Calculated properties

| Formula | Space group | Case | Method | Remark | Result |
|---|---|---|---|---|---|
| amorphous indium gallium zinc oxide with an atomic ratio of In:Ga:Zn = 3:1:2 | - | In atom (with a share of the trapped electrons; neighbours O at 2.15, 2.21, 2.24, 2.28 and 2.40 Å; nearest metal In at 2.78 Å; 2.86 Å from the defect) at interstitial H (charge -1; as a hydroxyl; nearest metals Ga at 2.3 Å, Zn at 2.5 Å, In at 2.6 Å, In at 2.8 Å and Zn at 2.8 Å) | r2SCAN ΔSCF | not checked against measurements; a learned potential made the glass; it may ionize in a larger cell; metals trap two of the electrons, and in HSE06 such forms are almost never as stable as charge +1; without the cell's charged background, about 0.2 eV higher per unit of positive charge | core-level In 3d binding-energy shift (relative to its element's mean in the defect-free film) -0.54 eV |
| amorphous indium-zinc oxide (1:3 In:Zn) | - | metal with a share of the trapped electrons at an O vacancy holding one H (charge -1; with two electrons trapped on metals) | r2SCAN ΔSCF | not checked against measurements; a learned potential made the glass; without the cell's charged background, about 0.2 eV higher per unit of positive charge; most sites may ionize in a larger cell; some sites aren't minima in HSE06; some sites include a lasting rearrangement of the glass; most sites are probably less stable than at charge +1 | core-level In 3d binding-energy shift (relative to its element's mean in the defect-free film, mean over 21 sites where that is In) -0.42 eV; core-level In 3d binding-energy shift (relative to its element's mean in the defect-free film, lowest of 21 sites where that is In) -0.86 eV; core-level In 3d binding-energy shift (relative to its element's mean in the defect-free film, highest of 21 sites where that is In) -0.03 eV; core-level In 3d binding-energy shift (relative to its element's mean in the defect-free film, mean over the 3 sites where it's bonded to 3 O) -0.26 eV; core-level In 3d binding-energy shift (relative to its element's mean in the defect-free film, mean over the 11 sites where it's bonded to 4 O) -0.47 eV; core-level In 3d binding-energy shift (relative to its element's mean in the defect-free film, mean over the 3 sites where it's bonded to 5 O) -0.47 eV |
| a-InGaZnO4 model prepared by cooling at 270 K/ps | - | In atom (neighbours O at 2.03, 2.07, 2.15, 2.22 and 2.27 Å; nearest metal Ga at 3.01 Å; 2.2 Å from the defect) at an O vacancy (charge +2; the missing O was bonded to 1 In, 1 Ga and 1 Zn; nearest metals Zn at 1.9 Å, In at 2.2 Å, Zn at 2.5 Å, Ga at 3.1 Å and Zn at 3.4 Å) | r2SCAN ΔSCF | not checked against measurements; a learned potential made the glass; includes a lasting rearrangement of the glass; without the cell's charged background, about 0.2 eV higher per unit of positive charge | core-level In 3d binding-energy shift (relative to its element's mean in the defect-free film) 0.14 eV |
| amorphous indium gallium zinc oxide with an atomic ratio of In:Ga:Zn = 2:3:1 | - | In atom (with a share of the trapped electrons; neighbours O at 2.16, 2.16, 2.26 and 2.54 Å; nearest metal Ga at 2.67 Å; 1.78 Å from the defect) at an O vacancy holding one H (charge -1; as H on metal; the missing O was bonded to 1 In and 2 Ga; nearest metals In at 1.8 Å, Ga at 1.8 Å, Ga at 2.4 Å, Zn at 2.8 Å and In at 2.9 Å) | LAK ΔSCF on r2SCAN geometries | not checked against measurements; a learned potential made the glass; metals trap two of the electrons, and in HSE06 such forms are almost never as stable as charge +1; without the cell's charged background, about 0.2 eV higher per unit of positive charge | core-level In 3d binding-energy shift (relative to its element's mean in the defect-free film) 0.12 eV |
| amorphous indium gallium zinc oxide with an atomic ratio of In:Ga:Zn = 4:1:1 | - | In atom (neighbours O at 2.08, 2.12, 2.18, 2.23 and 2.62 Å; H at 1.84 Å; nearest metal In at 2.96 Å; 1.84 Å from the defect) at an O vacancy holding one H (charge +1; as H on metal; the missing O was bonded to 3 In; nearest metals In at 2.1 Å, In at 2.2 Å, In at 2.9 Å, In at 3.7 Å and In at 3.7 Å) | HSE06 ΔSCF on r2SCAN geometries | not checked against measurements; a learned potential made the glass; without the cell's charged background, about 0.2 eV higher per unit of positive charge | core-level In 3d binding-energy shift (relative to its element's mean in the defect-free film) 0.05 eV |
| amorphous In-Ga oxide (In:Ga = 1:1) | - | In atom (neighbours O at 2.04, 2.12, 2.22 and 2.24 Å; H at 1.81 Å; nearest metal In at 3.24 Å; 1.81 Å from the defect) at interstitial H (charge -1; as H on metal; nearest metals In at 1.8 Å, In at 2.2 Å, In at 2.5 Å, Ga at 3.0 Å and Ga at 3.2 Å) | LAK ΔSCF on r2SCAN geometries | not checked against measurements; a learned potential made the glass; usually not the lowest form at this charge; without the cell's charged background, about 0.2 eV higher per unit of positive charge | core-level In 3d binding-energy shift (relative to its element's mean in the defect-free film) -0.38 eV |
| a-HfO2/a-In2O3 stack | - | In atom (bonded to 5 O at 2.17 to 2.27 Å and 1 N at 2.20 Å; bonded to the added N; 2.1 Å into the amorphous In2O3 from the interface) at an O vacancy with added N (charge -1; at the interface) in a stack | HSE06 ΔSCF | atoms' shifts narrowly missed their lab check; one small model of the interface | core-level In 3d binding-energy shift (relative to the same atom without the defect) -0.48 eV |
| zinc-blende InP | F-43m | Mg on In's site next to Se on P's site, charge 0, atom: In with 3 P at 2.54 Å and 1 Se at 2.70 Å, 2.7 Å from the defect | r2SCAN ΔSCF | such values missed their lab check, which had only other elements; one k-point can split like atoms by about 0.3 eV | core-level In 3d binding-energy shift (relative to the perfect crystal) 0.31 eV; initial-state part of the In 3d shift (relative to the perfect crystal) 0.27 eV; final-state (screening) part of the In 3d shift (relative to the perfect crystal) 0.04 eV |
| sphalerite-type cadmium telluride | - | Cl replacing Te complexed with In replacing Cd, charge 0, atom: In with 3 Te at 3.10 Å and 1 Cl at 3.31 Å, part of the defect | PBEsol ΔSCF on r2SCAN geometries | such values missed their lab check, which had only other elements | core-level In 3d binding-energy shift (relative to In on Cd's site at charge +1) -1.19 eV |
| amorphous indium-gallium oxide (2:1 In:Ga) | - | In atom (neighbours O at 2.07, 2.11, 2.15, 2.15 and 2.16 Å; nearest metal Ga at 3.03 Å; 2.21 Å from the defect) at an O vacancy (charge +2; the missing O was bonded to 4 In; nearest metals In at 2.2 Å, In at 2.4 Å, In at 2.6 Å, In at 2.7 Å and In at 3.5 Å) | LAK ΔSCF on r2SCAN geometries | not checked against measurements; a learned potential made the glass; without the cell's charged background, about 0.2 eV higher per unit of positive charge | core-level In 3d binding-energy shift (relative to its element's mean in the defect-free film) 0.15 eV |
| amorphous In-Ga-Zn oxide (In:Ga:Zn = 5:1:3) | - | In atom (neighbours O at 2.04, 2.20, 2.21, 2.35 and 2.43 Å; H at 1.89 Å; nearest metal Zn at 3.18 Å; 1.89 Å from the defect) at an O vacancy with one H 3.7 Å away (charge +1; as H on metal; the missing O was bonded to 3 In and 1 Zn; the metals nearest to the vacant site are Zn at 1.6 Å, In at 2.1 Å, In at 2.6 Å, Zn at 3.0 Å and In at 3.0 Å) | LAK ΔSCF on r2SCAN geometries | not checked against measurements; a learned potential made the glass; without the cell's charged background, about 0.2 eV higher per unit of positive charge | core-level In 3d binding-energy shift (relative to its element's mean in the defect-free film) 0.20 eV |
| amorphous In2O3 (a-In2O3) | - | In atom (neighbours O at 2.12, 2.23, 2.24, 2.25, 2.45 and 2.52 Å; H at 1.91 Å; nearest metal In at 3.22 Å; 1.91 Å from the defect) at interstitial H (charge -1; as H on metal; nearest metals In at 1.9 Å, In at 2.0 Å, In at 2.8 Å, In at 3.3 Å and In at 3.6 Å) | r2SCAN ΔSCF | not checked against measurements; a learned potential made the glass; usually not the lowest form at this charge; without the cell's charged background, about 0.2 eV higher per unit of positive charge | core-level In 3d binding-energy shift (relative to its element's mean in the defect-free film) -0.15 eV |
| amorphous indium-gallium oxide (1:2 In:Ga) | - | In atom (neighbours O at 2.04, 2.12, 2.15 and 2.30 Å; H at 1.81 Å; nearest metal Ga at 3.25 Å; 1.81 Å from the defect) at interstitial H (charge -1; as H on metal; nearest metals In at 1.8 Å, In at 1.9 Å, Ga at 2.6 Å, Ga at 3.0 Å and Ga at 3.1 Å) | LAK ΔSCF on r2SCAN geometries | not checked against measurements; a learned potential made the glass; usually not the lowest form at this charge; includes a lasting rearrangement of the glass; without the cell's charged background, about 0.2 eV higher per unit of positive charge | core-level In 3d binding-energy shift (relative to its element's mean in the defect-free film) 0.09 eV |
| amorphous indium gallium zinc oxide with an atomic ratio of In:Ga:Zn = 3:2:1 | - | In atom (with a share of the trapped electrons; neighbours O at 2.14, 2.19, 2.20 and 2.29 Å; nearest metal Ga at 2.58 Å; 1.57 Å from the defect) at an O vacancy (charge 0; the missing O was bonded to 1 In, 2 Ga and 1 Zn; nearest metals In at 1.6 Å, Ga at 1.6 Å, Ga at 2.7 Å, Zn at 3.1 Å and Ga at 3.2 Å) | r2SCAN ΔSCF | not checked against measurements; a learned potential made the glass; the structure isn't a minimum in HSE06 | core-level In 3d binding-energy shift (relative to its element's mean in the defect-free film) -0.37 eV |
| a-Al2O3/a-In3GaZn2O8 stack | - | In atom (bonded to 5 O at 2.06 to 2.34 Å; 5.3 Å from the defect's centre; 7.0 Å into the amorphous In3GaZn2O8 from the other interface) at an O vacancy with added N (charge +4; spin moment 1 μB; 6.9 Å into the amorphous In3GaZn2O8 from the interface) in a stack | r2SCAN ΔSCF on HSE06 geometries | atoms' shifts narrowly missed their lab check; one small model of the interface; the mean of any spin-split line; includes a wider rearrangement of the stack; an unsure alignment; atoms move off their sites | core-level In 3d binding-energy shift (relative to the same atom without the defect) 0.91 eV |
| amorphous indium gallium zinc oxide with an atomic ratio of In:Ga:Zn = 10:1:1 | - | nearest metal to an H on metal at an O vacancy holding two H (charge 0) | r2SCAN ΔSCF | not checked against measurements; a learned potential made the glass; some sites include a lasting rearrangement of the glass | core-level In 3d binding-energy shift (relative to its element's mean in the defect-free film, mean over 10 sites where that is In) 0.04 eV; core-level In 3d binding-energy shift (relative to its element's mean in the defect-free film, lowest of 10 sites where that is In) -0.24 eV; core-level In 3d binding-energy shift (relative to its element's mean in the defect-free film, highest of 10 sites where that is In) 0.39 eV; scatter (1σ) of the core-level In 3d binding-energy shift (over 10 sites where that is In) 0.24 eV; core-level In 3d binding-energy shift (relative to its element's mean in the defect-free film, mean over the 3 sites where it's bonded to 4 O and 1 H) 0.00 eV; core-level In 3d binding-energy shift (relative to its element's mean in the defect-free film, mean over the 5 sites where it's bonded to 5 O and 1 H) 0.01 eV |
| wurtzite ZnO | P63mc | In on Zn's site next to Li on Zn's site, charge 0, atom: In with 4 O at 2.02 to 2.10 Å, part of the defect | r2SCAN ΔSCF | such values missed their lab check, which had only other elements | core-level In 3d binding-energy shift (relative to In on Zn's site at charge +1) -0.51 eV; initial-state part of the In 3d shift (relative to In on Zn's site at charge +1) -0.53 eV; final-state (screening) part of the In 3d shift (relative to In on Zn's site at charge +1) 0.02 eV |
| amorphous indium-zinc oxide (5:1 In:Zn) | - | In atom (neighbours O at 2.13, 2.17, 2.20, 2.34 and 2.42 Å; H at 1.80 Å; nearest metal In at 3.23 Å; 1.8 Å from the defect) at an O vacancy holding two H (charge 0; as two H on metals; the missing O was bonded to 3 In; nearest metals In at 2.0 Å, In at 2.3 Å, In at 2.5 Å, Zn at 2.9 Å and In at 3.4 Å) | HSE06 ΔSCF on r2SCAN geometries | not checked against measurements; a learned potential made the glass | core-level In 3d binding-energy shift (relative to its element's mean in the defect-free film) 0.07 eV |
| amorphous In-Zn oxide (In:Zn = 1:2) | - | In atom (neighbours O at 2.09, 2.17, 2.17, 2.20 and 2.22 Å; nearest metal Zn at 2.93 Å), defect-free, quenched sample 7 | HSE06 ΔSCF on r2SCAN geometries | not checked against measurements; a learned potential made the glass | core-level In 3d binding-energy shift (relative to its element's mean in the defect-free film) 0.40 eV |